Calculated properties

[revPBE] cubic BaCaFeNbO6 (F-43m, No. 216): net moment = 0.50 μB per atom
[SCAN] rhombohedral CrMnTe2 (R3m, No. 160): net moment = 2.25 μB per atom
[PBEsol] orthorhombic iron distannide (Fmmm, No. 69), +1% axial strain in the [001] direction: net moment = 0.00 μB per atom
[PBEsol] tetragonal Mn2CuAuIn8 (P422, No. 89): net moment = 0.02 μB per atom
[PBEsol] LiNbO3-type InFeO3 (R3c), +2% biaxial strain in the (11-20) plane (remark: not the ground state): net moment = 0.64 μB per atom
[LDA] Cr2OSI2 (Pmm2), at 1 GPa: net moment = 1.00 μB per atom
[HSE06] Ba2Mn3As2O2 (I-4m2), -2% uniaxial strain along [110]: net moment = 0.54 μB per atom
[rSCAN] rhombohedral CoPd (R-3m, No. 166): net moment = 1.14 μB per atom [measured: CoPd (Fm-3m): saturation moment per atom 1.16 μB (extrapolated to 0 K and infinite field, magnetic induction)]
[PBEsol] orthorhombic LiFeHf2O6 (Amm2, No. 38) (remark: not the ground state): net moment = 0.50 μB per atom
[PBEsol] orthorhombic Fe4Ni (Fmmm, No. 69): net moment = 1.90 μB per atom [measured: Fe0.8Ni0.2 (alloy): saturation moment per atom 2.22 μB]
[r2SCAN] monoclinic HfMn9O20 (C2/m, No. 12): net moment = 0.90 μB per atom
[PBEsol] Mn2PtNi (Cmmm): net moment = 2.12 μB per atom